Simulation summary

Formula	Space group	Case	Functional	Remark	Result
cubic SrBaAgBi	No. 216	same cell size and shape as SrCaAgBi	DFT-HSE06	doubtful: the gap is so narrow that the bands may be crossed or inverted	calculated direct band gap 0.720 eV
orthorhombic Li2CdSiSe2Te2	No. 42	-	DFT-HSE06	-	formation energy per atom -0.78 eV per atom
antiperovskite Gd3AlC	-	under biaxial strain of -3.6% in the (001) plane, other dimensions fixed	optB88-vdW+U+SOC	-	net magnetization 4.23 μB per atom
Si5C3Ge2	I-4m2	-	DFT-r2SCAN	-	lowest Γ-point phonon frequency excluding acoustic modes (imaginary reported as negative) 87.17 1/cm
monoclinic In2Te	No. 12	-	PET-OMat-S (machine-learned potential)	doubtful	lowest Γ-point phonon frequency excluding acoustic modes (imaginary reported as negative) 20.51 1/cm
rhombohedral Ge3Si7	No. 160	under biaxial strain of +1.5% in the (0001) plane	B3PW91	-	calculated direct band gap 1.869 eV
rhombohedral Ca2GeI6	No. 166	same cell size and shape as Sr2GeI6	HSE06+D3(BJ)	-	calculated E_gap 2.41 eV
HfCuAg	I4mm	-	PET-OMat-S (machine-learned potential)	-	formation energy per atom -0.05 eV per atom
monoclinic Hf3Ti6CN2	No. 12	-	HSE03	-	calculated E_gap 0.00 eV
Fe2GaC	C2/m	-	DFT-HSE06	not the ground state	calculated E_gap 0.00 eV
trigonal BaCaAg2P2	No. 164	-	DFT-PBEsol	-	average volume per atom 22.5 A^3/atom
Ba2Rh2Si3Ge3	C2	-1.5% uniaxial strain along [001]	DFT-HSE06	-	DOS near E_F (about ±0.2 eV) 0.347 states/eV per atom; strain energy E_s 1.655 meV atom⁻¹; σ_uniaxial (tensile > 0) -1.790 GPa
IrNiSn4	P4/mmm	-	AM05	-	average volume per atom 20.4 A^3/atom
orthorhombic CsRbAuBi	No. 40	same cell size and shape as CsKAuBi	DFT-PBEsol	-	calculated direct band gap 1.002 eV
tetragonal Ag2AuIn	No. 123	same cell size and shape as Pd2AuIn	HISS	-	calculated E_gap 0.00 eV
orthorhombic Ti3NbC3N	No. 38	-	r2SCAN+D3(BJ)-ATM+SOC	-	DOS near E_F (about ±0.2 eV) 0.317 states/eV per atom
hexagonal TaZrB4	No. 191	-	LAK	-	average volume per atom 9.8 A^3/atom
Zn4GaGe	Pmmm	-	DFT-r2SCAN	-	DOS near E_F (about ±0.2 eV) 0.293 states/eV per atom; intraband plasma frequency ω_p (isotropic average) 9.730 eV; orientation-averaged ρλ product 7.515 10⁻¹⁶ Ω m²
orthorhombic Zr2NbRuN4	No. 25	-	DFT-PBEsol	-	formation energy per atom -1.09 eV per atom
monoclinic K2C4N4IBr	No. 12	-	DFT-PBEsol	doubtful	hole conductivity effective mass (directional harmonic mean) 1.741 m_e
triclinic BeZnGe2Sb3P	No. 1	same cell size and shape as BeZnSi2Sb3P	DFT-HSE06	-	calculated direct band gap 1.000 eV
Ba2GaAl7	P-4m2	-	DFT-PBEsol	doubtful	DOS near E_F (about ±0.2 eV) 0.237 states/eV per atom
tetragonal In3Ga2Al2Sb7	No. 119	-	DFT-PBEsol	without LO-TO splitting	highest Γ-point phonon frequency 316 1/cm
LaIrSb	I41md	-	DFT-HSE06	doubtful: it includes the strain energy of another functional's geometry	formation energy per atom -1.01 eV per atom